Calculated properties

crystal, symmetry, theory, wavenumber of the lowest-lying optical phonon at the Brillouin zone centre (negative if imaginary) [cm-1]
rhombohedral Cu₃InO₂, #166, DFT-PBEsol, 73.91
rhombohedral ordered GaP₀.₈As₀.₂, #160, DFT-PBE, 51.16
rhombohedral ordered InP₀.₈As₀.₂, #160, DFT-PBE, 35.41
monoclinic In₆Se₅S, #8, SevenNet-0+D3(BJ) (machine-learned potential), 23.40
TiMoC, P3m1, SevenNet-0 (machine-learned potential), 210.2
monoclinic MgCaH₄, #11, MACE-MPA-0 (machine-learned potential), 101.9
rhombohedral ZnCdMg₂O₄, #160, DFT-PBE, 92.40
monoclinic SnBaO₂, #14, SevenNet-l3i5 (machine-learned potential), 33.34
tetragonal Zn₂AuMn, #123, PET-OMat-S (machine-learned potential), 67.46
rhombohedral GaZnPtSr, #160, DFT-PBEsol, 76.29
tetragonal Sc₂CaCO₂, #139, DFT-PBE, 116.0
In2SeS, R3m, PET-MAD-S 1.6+D3(BJ) (machine-learned potential), 39.42
FePt2Ni, Pmmm, EAM (force field), 68.46
Pb5S3Te2, R-3m, PET-MAD-S 1.6 (machine-learned potential), 27.33
monoclinic Al₂Cu₂Pt, #12, DFT-PBE, 94.32
Ti2SiGe, C2/m, PET-MAD-S 1.6 (machine-learned potential), 61.69
orthorhombic ordered In₀.₅Ga₀.₅S, #31, DFT-PBEsol, 49.08
rhombohedral AlInS₃, #148, DFT-PBE, 70.11
monoclinic KSbSe₂, #13, DFT-PBE, 25.83
monoclinic NbTi₂HfN₄, #12, DFT-PBEsol, 121.0
orthorhombic Al₂ZnP₂I₂, #42, PET-MAD-S 1.6+D3(BJ) (machine-learned potential), 66.56
WMoC, P3m1, PET-MAD-S 1.6 (machine-learned potential), 142.3
tetragonal MnCoPrSi₂, #119, PET-OMat-S (machine-learned potential), 151.5
orthorhombic Cu₄NbTi, #38, PET-OMAD-S (machine-learned potential), 101.6
rhombohedral AuK₅Sb₂, #166, PET-OMat-S (machine-learned potential), 36.03
AuCu3Sn4, C2/m, PET-OMat-S (machine-learned potential), 51.41
monoclinic Fe₆Mn, #12, MACE-MPA-0 (machine-learned potential), 106.1
cubic AlAuLaMg, #216, revPBE, 76.38
rhombohedral Ta₂BP, #166, SevenNet-l3i5 (machine-learned potential), 114.5
Ag2HgSiTe4, I-42m, MACE-MPA-0 (machine-learned potential), 30.05
MnFeCo, P3m1, MEAM (force field), 93.48
InGaSeTe, P3m1, PBE+D3(BJ), 18.45